Computed values

r²SCAN ΔSCF on r²SCAN+rVV10 geometries gives a surface Zr atom (bonded to 6 O, and to S of the adsorbate; 1.6 Å below the adsorbate-free surface's top heavy atom) beside intact adsorbed PhSH on hydroxylated monoclinic ZrO2(-111), with 4.5 bridging OH per nm² (coverage 0.75 per nm²) (remark: its lab check passed, but had no case like this; at best metastable, as a reacted form is lower; less sure for a transition metal in a compound) a zirconium 3d5/2 core-electron binding energy shift (ΔCEBE) from the same level in the substrate of -0.31 eV, a Zr 3d5/2 BE shift from the substrate line (initial-state part only) of -0.35 eV and a relaxation contribution to the Zr 3d5/2 chemical shift with respect to the substrate peak of 0.04 eV.

PBEsol ΔSCF on r²SCAN+rVV10 geometries gives a Zr atom (in C9H17N2Zr; bonded to 2 N and 5 C, and to O of the surface) of the adsorbed product of the step O-H* + ZrCp(NMe2)3 → O-Zr(C5H5)(NMe2)2* + HNMe2 on OH-terminated α-Al<sub>2</sub>O<sub>3</sub>(0001) with terminal and bridging OH densities of 5.1 and 5.1 nm⁻², respectively (at a coverage of 0.73/nm²) (remark: not checked against measurements; the product may have lower forms; less sure for a transition metal in a compound) a Zr 3d5/2 chemical shift relative to Zr bonded to 3 N and 5 C in gaseous cyclopentadienyltris(dimethylamido)zirconium of 1.35 eV.